Computed values

compound  case  functional  remark  thermodynamic charge-state transition energy (0/-1) measured from the valence band top of amorphous In2O3 [eV]  thermodynamic transition level (0/-1), energy below the conduction band minimum of amorphous In2O3 [eV]  thermodynamic charge-state transition energy (0/-1) measured from the valence band top of amorphous HfO2 [eV]  thermodynamic transition level (0/-1), energy below the conduction band minimum of amorphous HfO2 [eV]
extra O atom at an interstitial site near the amorphous HfO2/amorphous In2O3 interface  2.5 Å from interface 1 in a-HfO2, coordinated by 2 Hf and 1 O in the +2 charge state and by 3 Hf in the -2 charge state  HSE06  one site in one model; a metastable level; the defect moves or rebonds away from this site; this method missed its lab check  1.79  0.25  2.07  3.48